Relaxed structures from a DFT study of the ligand transfer O* + SiF4 → O-SiF3* + F*, which hands F to a top Ti atom (originally bonded to 5 O) on bare rutile TiO2(110)

They can include metastable forms and reference structures, such as a clean host or a free molecule. Learned potentials proposed many of the starting structures, and made any amorphous part.

A slab (F4H12O78SiTi36), relaxed in r2SCAN+rVV10 with the first 54 atoms held:
131
Lattice="10.9719 0 0 3.3121 10.4601 0 0 0 27.5" pbc="T T F"
H 0.693 0.504 6
H 3.074 2.247 6
H 5.455 3.991 6
H 7.835 5.734 6
H 10.216 7.477 6
H 12.597 9.221 6
H 6.201 1.511 6.433
O 2.484 1.582 6.391
O 4.865 3.325 6.391
H 8.581 3.255 6.433
H 10.962 4.998 6.433
O 7.245 5.068 6.391
H 2.371 6.741 6.433
O 9.626 6.812 6.391
H 4.751 8.485 6.433
O 12.007 8.555 6.391
H 7.132 10.228 6.433
O 3.415 10.299 6.391
O 6.676 0.872 7.001
O 9.057 2.615 7.001
O 11.438 4.358 7.001
O 2.846 6.102 7.001
O 5.227 7.845 7.001
O 7.608 9.588 7.001
Ti 0 0 8.27
Ti 5.486 0 8.27
O 9.032 0.152 8.27
O 4.321 1.591 8.27
Ti 2.381 1.743 8.27
Ti 7.867 1.743 8.27
O 11.413 1.895 8.27
O 6.701 3.335 8.27
Ti 4.761 3.487 8.27
Ti 10.247 3.487 8.27
O 2.821 3.639 8.27
O 9.082 5.078 8.27
Ti 1.656 5.23 8.27
Ti 7.142 5.23 8.27
O 5.202 5.382 8.27
O 11.463 6.821 8.27
Ti 4.037 6.973 8.27
Ti 9.523 6.973 8.27
O 7.583 7.125 8.27
O 2.871 8.565 8.27
Ti 6.417 8.717 8.27
Ti 11.903 8.717 8.27
O 9.963 8.869 8.27
O 5.252 10.308 8.27
O 6.676 0.872 9.538
O 9.057 2.615 9.538
O 11.438 4.358 9.538
O 2.846 6.102 9.538
O 5.227 7.845 9.538
O 7.608 9.588 9.538
O 2.399 1.726 10.309
O 4.781 3.471 10.303
O 7.165 5.217 10.303
O 9.544 6.959 10.303
O 11.928 8.704 10.303
O 3.338 10.448 10.309
Ti 1.259 0.796 11.485
Ti 3.633 2.536 11.469
Ti 6.017 4.281 11.459
O 4.813 5.922 11.547
Ti 8.401 6.025 11.465
O 7.195 7.666 11.548
Ti 10.784 7.772 11.459
O 9.576 9.41 11.547
Ti 13.168 9.518 11.468
O 8.644 0.693 11.551
O 4.743 1.025 11.564
O 11.024 2.437 11.556
O 7.122 2.769 11.558
O 2.433 4.18 11.552
O 9.502 4.513 11.559
O 11.885 6.257 11.559
O 3.294 8 11.564
O 5.675 9.742 11.571
Ti 6.729 0.809 11.685
Ti 9.111 2.552 11.682
Ti 11.493 4.295 11.682
Ti 2.9 6.04 11.686
Ti 5.283 7.779 11.683
Ti 7.664 9.524 11.683
O 2.401 1.741 12.849
O 4.781 3.483 12.837
O 7.157 5.223 12.842
O 9.538 6.966 12.842
O 11.914 8.706 12.837
O 3.32 10.449 12.849
O 6.701 0.848 13.528
O 9.075 2.599 13.524
O 11.458 4.345 13.525
O 2.873 6.078 13.528
O 5.258 7.807 13.526
O 7.645 9.556 13.526
Ti 4.782 3.474 14.63
Ti 7.16 5.216 14.635
Ti 9.542 6.961 14.635
Ti 11.92 8.702 14.63
Ti 2.405 1.73 14.656
Ti 3.328 10.44 14.656
O 9.069 0.088 14.947
O 4.324 1.621 14.939
O 11.459 1.843 14.933
O 2.882 3.592 14.948
O 2.853 8.578 14.939
O 5.249 10.324 14.898
Ti 7.885 1.727 15.012
O 6.698 3.362 14.959
Ti 10.26 3.479 14.999
O 9.072 5.102 14.964
Ti 1.675 5.214 15.013
O 5.257 5.328 14.975
O 11.449 6.84 14.959
Ti 4.056 6.957 15.014
O 7.633 7.068 14.975
Ti 6.439 8.696 15.003
O 10.009 8.808 14.975
Ti 8.817 10.444 15.014
O 6.695 0.857 16.079
O 9.093 2.583 16.075
O 11.467 4.322 16.076
O 2.864 6.087 16.079
O 5.235 7.853 16.077
O 7.608 9.591 16.077
F 0.164 0.107 17.095
F 2.24 1.628 17.094
Si 1.061 1.06 17.976
F 11.179 2.226 18.528
F 1.673 0.225 19.131

A slab (F4H12O78SiTi36), relaxed in r2SCAN+rVV10 with the first 54 atoms held:
131
Lattice="10.9719 0 0 3.3121 10.4601 0 0 0 27.5" pbc="T T F"
H 0.693 0.504 6
H 3.074 2.247 6
H 5.455 3.991 6
H 7.835 5.734 6
H 10.216 7.477 6
H 12.597 9.221 6
H 6.201 1.511 6.433
O 2.484 1.582 6.391
O 4.865 3.325 6.391
H 8.581 3.255 6.433
H 10.962 4.998 6.433
O 7.245 5.068 6.391
H 2.371 6.741 6.433
O 9.626 6.812 6.391
H 4.751 8.485 6.433
O 12.007 8.555 6.391
H 7.132 10.228 6.433
O 3.415 10.299 6.391
O 6.676 0.872 7.001
O 9.057 2.615 7.001
O 11.438 4.358 7.001
O 2.846 6.102 7.001
O 5.227 7.845 7.001
O 7.608 9.588 7.001
Ti 0 0 8.27
Ti 5.486 0 8.27
O 9.032 0.152 8.27
O 4.321 1.591 8.27
Ti 2.381 1.743 8.27
Ti 7.867 1.743 8.27
O 11.413 1.895 8.27
O 6.701 3.335 8.27
Ti 4.761 3.487 8.27
Ti 10.247 3.487 8.27
O 2.821 3.639 8.27
O 9.082 5.078 8.27
Ti 1.656 5.23 8.27
Ti 7.142 5.23 8.27
O 5.202 5.382 8.27
O 11.463 6.821 8.27
Ti 4.037 6.973 8.27
Ti 9.523 6.973 8.27
O 7.583 7.125 8.27
O 2.871 8.565 8.27
Ti 6.417 8.717 8.27
Ti 11.903 8.717 8.27
O 9.963 8.869 8.27
O 5.252 10.308 8.27
O 6.676 0.872 9.538
O 9.057 2.615 9.538
O 11.438 4.358 9.538
O 2.846 6.102 9.538
O 5.227 7.845 9.538
O 7.608 9.588 9.538
O 2.403 1.729 10.311
O 4.779 3.467 10.305
O 7.166 5.216 10.302
O 9.546 6.958 10.305
O 11.924 8.701 10.302
O 3.341 10.448 10.305
O 8.645 0.693 11.545
Ti 1.266 0.799 11.48
Ti 3.635 2.534 11.481
Ti 6.018 4.279 11.455
O 4.814 5.922 11.545
Ti 8.401 6.024 11.466
O 7.195 7.664 11.546
Ti 10.783 7.768 11.466
O 9.577 9.409 11.546
Ti 13.166 9.515 11.456
O 4.743 1.025 11.569
O 11.025 2.436 11.554
O 7.123 2.769 11.561
O 2.433 4.179 11.554
O 9.503 4.512 11.564
O 11.885 6.256 11.564
O 3.294 7.999 11.562
O 5.675 9.742 11.569
Ti 6.732 0.806 11.682
Ti 9.112 2.551 11.685
Ti 11.494 4.293 11.687
Ti 2.902 6.039 11.685
Ti 5.284 7.779 11.682
Ti 7.665 9.522 11.685
O 4.78 3.489 12.834
O 7.157 5.224 12.841
O 9.538 6.966 12.843
O 11.918 8.71 12.841
O 3.317 10.452 12.835
O 2.396 1.735 12.863
O 6.71 0.84 13.525
O 9.082 2.589 13.527
O 11.461 4.337 13.529
O 2.875 6.079 13.527
O 5.258 7.812 13.525
O 7.645 9.549 13.526
Ti 4.782 3.474 14.626
Ti 7.161 5.215 14.634
Ti 9.546 6.954 14.638
Ti 11.923 8.702 14.635
Ti 3.328 10.445 14.627
Ti 2.404 1.721 14.679
O 4.336 1.62 14.915
O 5.232 10.311 14.916
O 9.078 0.089 14.97
Ti 7.888 1.728 15.013
O 11.457 1.83 14.954
O 6.698 3.36 14.95
Ti 10.268 3.468 15.014
O 2.882 3.586 14.953
O 9.075 5.101 14.957
Ti 1.677 5.21 15.014
O 5.259 5.327 14.97
O 11.454 6.843 14.957
Ti 4.054 6.954 15.013
O 7.638 7.07 14.978
O 2.859 8.584 14.952
Ti 6.435 8.69 15.005
O 10.01 8.807 14.979
Ti 8.826 10.441 15.006
O 6.691 0.858 16.074
O 9.078 2.597 16.078
O 11.464 4.333 16.078
O 2.867 6.083 16.078
O 5.246 7.833 16.074
O 7.593 9.617 16.08
F 2.5 1.602 17.045
Si 3.006 0.86 18.355
F 4.555 0.919 18.412
F 5.75 9.877 18.374
F 2.419 1.659 19.557

A slab (F4H12O78SiTi36), relaxed in r2SCAN+rVV10 with the first 54 atoms held:
131
Lattice="10.9719 0 0 3.3121 10.4601 0 0 0 27.5" pbc="T T F"
H 0.693 0.504 6
H 3.074 2.247 6
H 5.455 3.991 6
H 7.835 5.734 6
H 10.216 7.477 6
H 12.597 9.221 6
H 6.201 1.511 6.433
O 2.484 1.582 6.391
O 4.865 3.325 6.391
H 8.581 3.255 6.433
H 10.962 4.998 6.433
O 7.245 5.068 6.391
H 2.371 6.741 6.433
O 9.626 6.812 6.391
H 4.751 8.485 6.433
O 12.007 8.555 6.391
H 7.132 10.228 6.433
O 3.415 10.299 6.391
O 6.676 0.872 7.001
O 9.057 2.615 7.001
O 11.438 4.358 7.001
O 2.846 6.102 7.001
O 5.227 7.845 7.001
O 7.608 9.588 7.001
Ti 0 0 8.27
Ti 5.486 0 8.27
O 9.032 0.152 8.27
O 4.321 1.591 8.27
Ti 2.381 1.743 8.27
Ti 7.867 1.743 8.27
O 11.413 1.895 8.27
O 6.701 3.335 8.27
Ti 4.761 3.487 8.27
Ti 10.247 3.487 8.27
O 2.821 3.639 8.27
O 9.082 5.078 8.27
Ti 1.656 5.23 8.27
Ti 7.142 5.23 8.27
O 5.202 5.382 8.27
O 11.463 6.821 8.27
Ti 4.037 6.973 8.27
Ti 9.523 6.973 8.27
O 7.583 7.125 8.27
O 2.871 8.565 8.27
Ti 6.417 8.717 8.27
Ti 11.903 8.717 8.27
O 9.963 8.869 8.27
O 5.252 10.308 8.27
O 6.676 0.872 9.538
O 9.057 2.615 9.538
O 11.438 4.358 9.538
O 2.846 6.102 9.538
O 5.227 7.845 9.538
O 7.608 9.588 9.538
O 2.401 1.74 10.31
O 4.774 3.478 10.31
O 7.156 5.221 10.304
O 9.541 6.967 10.304
O 11.92 8.709 10.304
O 3.331 10.456 10.304
O 8.639 0.7 11.547
Ti 1.165 0.938 11.468
Ti 3.539 2.677 11.486
Ti 5.913 4.416 11.468
Ti 8.297 6.162 11.459
O 7.188 7.672 11.547
Ti 10.682 7.906 11.464
O 9.57 9.416 11.549
Ti 13.064 9.654 11.459
O 4.737 1.033 11.57
O 11.018 2.444 11.552
O 7.117 2.776 11.564
O 2.427 4.187 11.557
O 9.497 4.52 11.56
O 4.808 5.931 11.552
O 11.878 6.264 11.559
O 3.288 8.008 11.559
O 5.669 9.751 11.564
Ti 6.651 0.918 11.685
Ti 9.031 2.663 11.686
Ti 11.411 4.405 11.682
Ti 2.82 6.15 11.682
Ti 5.2 7.893 11.687
Ti 7.582 9.634 11.685
O 7.159 5.231 12.838
O 9.535 6.97 12.842
O 11.916 8.713 12.842
O 3.319 10.453 12.838
O 2.385 1.738 12.851
O 4.778 3.491 12.851
O 6.697 0.861 13.526
O 9.064 2.613 13.529
O 11.438 4.364 13.525
O 2.85 6.11 13.525
O 5.236 7.844 13.528
O 7.621 9.572 13.526
Ti 7.154 5.229 14.63
Ti 9.537 6.965 14.635
Ti 11.919 8.711 14.635
Ti 3.322 10.457 14.63
Ti 2.393 1.729 14.658
Ti 4.782 3.48 14.658
O 4.309 1.619 14.906
O 11.441 1.844 14.94
O 6.696 3.378 14.948
O 2.859 3.599 14.93
O 5.254 5.348 14.941
O 5.224 10.334 14.948
O 9.068 0.103 14.967
Ti 7.881 1.739 15.014
Ti 10.26 3.482 15.013
O 9.069 5.118 14.967
Ti 1.667 5.229 14.999
O 11.444 6.859 14.972
Ti 4.051 6.969 15.013
O 7.63 7.084 14.967
O 2.849 8.597 14.967
Ti 6.432 8.711 15.015
O 10.005 8.823 14.966
Ti 8.818 10.447 15.003
O 6.672 0.882 16.077
O 9.072 2.609 16.08
O 11.468 4.337 16.075
O 2.87 6.075 16.075
O 5.241 7.838 16.08
O 7.611 9.604 16.077
F 2.526 1.87 17.092
F 4.603 3.39 17.097
Si 3.405 2.845 17.969
F 2.54 4.024 18.473
F 3.992 2.039 19.157

A slab (F4H12O78SiTi36), relaxed in r2SCAN+rVV10 with the first 54 atoms held:
131
Lattice="10.9719 0 0 3.3121 10.4601 0 0 0 27.5" pbc="T T F"
H 0.693 0.504 6
H 3.074 2.247 6
H 5.455 3.991 6
H 7.835 5.734 6
H 10.216 7.477 6
H 12.597 9.221 6
H 6.201 1.511 6.433
O 2.484 1.582 6.391
O 4.865 3.325 6.391
H 8.581 3.255 6.433
H 10.962 4.998 6.433
O 7.245 5.068 6.391
H 2.371 6.741 6.433
O 9.626 6.812 6.391
H 4.751 8.485 6.433
O 12.007 8.555 6.391
H 7.132 10.228 6.433
O 3.415 10.299 6.391
O 6.676 0.872 7.001
O 9.057 2.615 7.001
O 11.438 4.358 7.001
O 2.846 6.102 7.001
O 5.227 7.845 7.001
O 7.608 9.588 7.001
Ti 0 0 8.27
Ti 5.486 0 8.27
O 9.032 0.152 8.27
O 4.321 1.591 8.27
Ti 2.381 1.743 8.27
Ti 7.867 1.743 8.27
O 11.413 1.895 8.27
O 6.701 3.335 8.27
Ti 4.761 3.487 8.27
Ti 10.247 3.487 8.27
O 2.821 3.639 8.27
O 9.082 5.078 8.27
Ti 1.656 5.23 8.27
Ti 7.142 5.23 8.27
O 5.202 5.382 8.27
O 11.463 6.821 8.27
Ti 4.037 6.973 8.27
Ti 9.523 6.973 8.27
O 7.583 7.125 8.27
O 2.871 8.565 8.27
Ti 6.417 8.717 8.27
Ti 11.903 8.717 8.27
O 9.963 8.869 8.27
O 5.252 10.308 8.27
O 6.676 0.872 9.538
O 9.057 2.615 9.538
O 11.438 4.358 9.538
O 2.846 6.102 9.538
O 5.227 7.845 9.538
O 7.608 9.588 9.538
O 0.029 0.007 10.294
O 2.394 1.742 10.314
O 4.761 3.473 10.294
O 7.164 5.229 10.293
O 9.54 6.966 10.311
O 11.914 8.706 10.293
Ti 5.93 4.333 11.403
Ti 13.136 9.619 11.404
O 8.632 0.702 11.543
O 4.752 1.028 11.549
O 7.114 2.766 11.536
O 4.809 5.939 11.544
Ti 8.343 6.099 11.484
Ti 10.731 7.842 11.483
O 3.3 8.007 11.537
O 9.573 9.418 11.55
O 5.67 9.735 11.548
Ti 1.264 0.919 11.579
Ti 6.679 0.879 11.573
O 11.004 2.451 11.567
Ti 3.515 2.578 11.578
O 2.427 4.204 11.567
O 9.496 4.519 11.561
O 11.881 6.266 11.56
O 7.188 7.671 11.55
Ti 5.223 7.845 11.573
Ti 9.069 2.611 11.687
Ti 11.44 4.358 11.684
Ti 2.854 6.096 11.688
Ti 7.617 9.583 11.683
O 2.394 1.739 12.847
O 4.793 3.49 12.828
O 7.155 5.204 12.825
O 11.937 8.706 12.826
O 3.313 10.442 12.828
O 9.538 6.967 12.862
O 6.682 0.878 13.51
O 9.045 2.617 13.538
O 11.435 4.373 13.536
O 2.859 6.123 13.538
O 5.23 7.85 13.51
O 7.611 9.595 13.527
Ti 0.016 0.007 14.617
Ti 4.764 3.482 14.616
Ti 7.152 5.214 14.609
Ti 11.93 8.712 14.61
Ti 9.51 7.004 14.682
Ti 5.593 0.102 14.827
Ti 6.299 8.657 14.827
O 9.076 0.115 14.943
O 4.327 1.613 14.928
O 11.416 1.843 14.919
O 2.883 3.629 14.919
O 5.236 5.337 14.942
O 7.578 7.092 14.864
O 10.008 8.871 14.867
O 5.242 10.317 14.929
Ti 7.918 1.769 15.019
O 6.684 3.366 14.959
Ti 10.259 3.507 15.01
O 9.055 5.129 14.973
Ti 12.617 5.234 15.01
Ti 4.009 6.941 15.019
O 11.434 6.871 14.973
O 2.859 8.6 14.96
Ti 2.378 1.762 15.133
O 6.682 0.849 16.036
O 5.26 7.841 16.036
O 9.077 2.625 16.092
O 11.459 4.341 16.081
O 2.844 6.093 16.092
O 7.696 9.478 16.172
F 2.39 1.744 16.888
F 9.168 7.459 17.002
Si 8.258 8.712 17.458
F 9.191 9.594 18.343
F 7.135 8.101 18.351

A slab (F4H12O78SiTi36), relaxed in r2SCAN+rVV10 with the first 54 atoms held:
131
Lattice="10.9719 0 0 3.3121 10.4601 0 0 0 27.5" pbc="T T F"
H 0.693 0.504 6
H 3.074 2.247 6
H 5.455 3.991 6
H 7.835 5.734 6
H 10.216 7.477 6
H 12.597 9.221 6
H 6.201 1.511 6.433
O 2.484 1.582 6.391
O 4.865 3.325 6.391
H 8.581 3.255 6.433
H 10.962 4.998 6.433
O 7.245 5.068 6.391
H 2.371 6.741 6.433
O 9.626 6.812 6.391
H 4.751 8.485 6.433
O 12.007 8.555 6.391
H 7.132 10.228 6.433
O 3.415 10.299 6.391
O 6.676 0.872 7.001
O 9.057 2.615 7.001
O 11.438 4.358 7.001
O 2.846 6.102 7.001
O 5.227 7.845 7.001
O 7.608 9.588 7.001
Ti 0 0 8.27
Ti 5.486 0 8.27
O 9.032 0.152 8.27
O 4.321 1.591 8.27
Ti 2.381 1.743 8.27
Ti 7.867 1.743 8.27
O 11.413 1.895 8.27
O 6.701 3.335 8.27
Ti 4.761 3.487 8.27
Ti 10.247 3.487 8.27
O 2.821 3.639 8.27
O 9.082 5.078 8.27
Ti 1.656 5.23 8.27
Ti 7.142 5.23 8.27
O 5.202 5.382 8.27
O 11.463 6.821 8.27
Ti 4.037 6.973 8.27
Ti 9.523 6.973 8.27
O 7.583 7.125 8.27
O 2.871 8.565 8.27
Ti 6.417 8.717 8.27
Ti 11.903 8.717 8.27
O 9.963 8.869 8.27
O 5.252 10.308 8.27
O 6.676 0.872 9.538
O 9.057 2.615 9.538
O 11.438 4.358 9.538
O 2.846 6.102 9.538
O 5.227 7.845 9.538
O 7.608 9.588 9.538
O 2.41 1.721 10.313
O 4.773 3.457 10.294
O 7.173 5.217 10.292
O 9.544 6.96 10.31
O 11.922 8.695 10.292
O 3.353 10.452 10.293
Ti 5.983 4.266 11.403
Ti 13.19 9.544 11.403
O 8.648 0.703 11.52
O 11.012 2.442 11.532
O 2.432 4.194 11.532
O 4.803 5.923 11.52
Ti 8.39 6.038 11.483
O 7.193 7.665 11.547
Ti 10.774 7.784 11.482
O 9.577 9.411 11.547
Ti 1.312 0.853 11.576
O 4.763 1.017 11.58
Ti 3.57 2.506 11.576
Ti 9.107 2.541 11.57
O 7.133 2.764 11.555
O 9.503 4.511 11.561
Ti 2.913 6.04 11.571
O 11.886 6.256 11.561
O 3.295 7.989 11.554
O 5.676 9.722 11.58
Ti 6.714 0.818 11.686
Ti 11.479 4.314 11.681
Ti 5.278 7.802 11.686
Ti 7.659 9.53 11.681
O 2.401 1.731 12.845
O 4.786 3.5 12.825
O 7.135 5.231 12.822
O 11.918 8.734 12.822
O 14.278 10.45 12.824
O 9.536 6.97 12.859
O 6.732 0.834 13.537
O 9.093 2.575 13.507
O 11.474 4.319 13.524
O 2.885 6.063 13.507
O 5.256 7.788 13.537
O 7.651 9.541 13.535
Ti 4.779 3.462 14.613
Ti 7.154 5.211 14.607
Ti 11.931 8.709 14.607
Ti 3.343 10.445 14.613
Ti 9.567 6.927 14.68
Ti 10.177 3.36 14.824
Ti 1.81 5.267 14.824
O 4.356 1.621 14.905
O 11.442 1.85 14.932
O 6.694 3.347 14.928
O 2.867 3.606 14.932
O 9.073 5.051 14.854
O 11.503 6.831 14.854
O 2.874 8.585 14.928
O 5.226 10.292 14.904
O 9.086 0.095 14.968
Ti 7.852 1.692 15.017
O 5.252 5.323 14.968
Ti 4.102 6.981 15.017
O 7.648 7.051 14.979
Ti 6.464 8.69 15.008
O 10.027 8.793 14.979
Ti 8.821 10.417 15.008
Ti 2.423 1.699 15.122
O 9.085 2.618 16.033
O 2.847 6.085 16.033
O 6.689 0.843 16.09
O 5.263 7.833 16.09
O 7.619 9.586 16.079
O 11.381 4.448 16.169
F 2.417 1.706 16.877
F 9.903 6.469 16.988
Si 10.816 5.218 17.45
F 9.883 4.339 18.337
F 11.935 5.838 18.341

A slab (F4H12O78SiTi36), relaxed in r2SCAN+rVV10 with the first 54 atoms held:
131
Lattice="10.9719 0 0 3.3121 10.4601 0 0 0 27.5" pbc="T T F"
H 0.693 0.504 6
H 3.074 2.247 6
H 5.455 3.991 6
H 7.835 5.734 6
H 10.216 7.477 6
H 12.597 9.221 6
H 6.201 1.511 6.433
O 2.484 1.582 6.391
O 4.865 3.325 6.391
H 8.581 3.255 6.433
H 10.962 4.998 6.433
O 7.245 5.068 6.391
H 2.371 6.741 6.433
O 9.626 6.812 6.391
H 4.751 8.485 6.433
O 12.007 8.555 6.391
H 7.132 10.228 6.433
O 3.415 10.299 6.391
O 6.676 0.872 7.001
O 9.057 2.615 7.001
O 11.438 4.358 7.001
O 2.846 6.102 7.001
O 5.227 7.845 7.001
O 7.608 9.588 7.001
Ti 0 0 8.27
Ti 5.486 0 8.27
O 9.032 0.152 8.27
O 4.321 1.591 8.27
Ti 2.381 1.743 8.27
Ti 7.867 1.743 8.27
O 11.413 1.895 8.27
O 6.701 3.335 8.27
Ti 4.761 3.487 8.27
Ti 10.247 3.487 8.27
O 2.821 3.639 8.27
O 9.082 5.078 8.27
Ti 1.656 5.23 8.27
Ti 7.142 5.23 8.27
O 5.202 5.382 8.27
O 11.463 6.821 8.27
Ti 4.037 6.973 8.27
Ti 9.523 6.973 8.27
O 7.583 7.125 8.27
O 2.871 8.565 8.27
Ti 6.417 8.717 8.27
Ti 11.903 8.717 8.27
O 9.963 8.869 8.27
O 5.252 10.308 8.27
O 6.676 0.872 9.538
O 9.057 2.615 9.538
O 11.438 4.358 9.538
O 2.846 6.102 9.538
O 5.227 7.845 9.538
O 7.608 9.588 9.538
O 0.023 0.019 10.313
O 2.388 1.744 10.33
O 4.747 3.473 10.3
O 7.155 5.238 10.289
O 9.53 6.98 10.3
O 11.917 8.725 10.295
Ti 5.959 4.297 11.397
Ti 13.17 9.585 11.419
O 7.115 2.778 11.525
O 9.491 4.529 11.537
Ti 8.364 6.067 11.454
O 11.876 6.275 11.529
Ti 10.771 7.809 11.451
O 3.287 8.01 11.531
O 5.667 9.746 11.525
O 8.64 0.701 11.572
Ti 1.273 0.889 11.59
O 4.741 1.029 11.552
O 11.009 2.449 11.579
Ti 3.554 2.533 11.56
O 2.428 4.193 11.583
O 4.813 5.941 11.573
O 7.183 7.673 11.572
O 9.561 9.417 11.571
Ti 6.7 0.837 11.674
Ti 9.074 2.591 11.668
Ti 11.461 4.337 11.671
Ti 2.888 6.07 11.668
Ti 5.241 7.846 11.662
Ti 7.628 9.563 11.668
O 4.823 3.472 12.816
O 7.164 5.218 12.83
O 9.541 6.965 12.837
O 11.91 8.701 12.838
O 2.403 1.703 12.892
O 3.346 10.405 12.866
O 6.664 0.898 13.524
O 9.029 2.636 13.515
O 11.418 4.42 13.506
O 2.83 6.15 13.515
O 5.207 7.948 13.536
O 7.547 9.608 13.53
Ti 10.841 0.061 14.646
Ti 4.831 3.477 14.589
Ti 7.143 5.237 14.603
Ti 9.528 6.985 14.619
Ti 11.894 8.698 14.614
O 11.433 1.859 14.763
O 2.906 3.729 14.816
O 9.017 0.121 14.93
O 4.27 1.672 14.922
O 5.235 5.347 14.87
O 7.623 7.095 14.938
O 9.966 8.84 14.928
Ti 5.446 0.014 14.992
Ti 7.834 1.764 15.003
Ti 2.369 2.015 15.02
O 6.698 3.4 14.978
Ti 10.226 3.498 14.975
O 9.056 5.133 14.971
Ti 12.592 5.291 14.986
O 11.414 6.875 14.995
Ti 4.014 6.976 14.991
O 2.805 8.609 14.954
Ti 6.451 8.621 14.986
O 4.933 10.231 15.649
O 9.077 2.599 16.047
O 11.486 4.301 16.03
O 7.565 9.607 16.047
O 6.643 0.888 16.056
O 2.841 6.111 16.06
O 5.309 7.697 16.053
F 2.356 2.053 16.8
Si 4.572 10.169 17.269
F 11.12 0.819 17.432
F 3.778 8.892 17.713
F 5.791 10.306 18.219
